Simulation summary

At the r2SCAN+rVV10 level, one Y adatom on unsupported monolayer 1H-MoS2 with both S sites of one vertical column occupied by O (remark: not checked against measurements) shows an out-of-plane migration barrier through the layer, starting at the deepest site of 4.23 eV. According to r2SCAN+rVV10, single Zr atom on free-standing monolayer 1H-MoSe2 with one Se of the top layer substituted by O (remark: not checked against measurements; the top is a crossing of two electronic states; the highest hop lies on one face, not in the crossing; a lower state that displaces an atom of the sheet isn't counted) has an out-of-plane migration barrier through the layer, starting at the deepest site of 1.94 eV. According to rev-vdW-DF2 on r2SCAN+rVV10 geometries, one Pd atom on a free-standing octahedral (1T) ZrS2 monolayer missing one S atom from the upper face and a nearest S atom from the lower face (remark: not checked against measurements; the empty opening is metastable) has an out-of-plane migration barrier through the layer, starting at the deepest site of 0.95 eV. According to r2SCAN+rVV10 on rev-vdW-DF2 geometries, one Re atom on free-standing monolayer 1H-NbS2 with one S vacancy in the upper face (remark: not checked against measurements; noisy, as this method makes the sheet falsely magnetic) has an out-of-plane migration barrier through the layer, starting at the deepest site of 1.88 eV.